Calculated properties

formula	space group	functional	energy of mixing from BaSn2 and SrSn2 in the Pnma structure [meV/atom]
orthorhombic ordered Ba0.75Sr0.25Sn2	Pmn21	HSE03	-5.489
monoclinic ordered Ba0.375Sr0.625Sn2	Pm	HSE03	21.78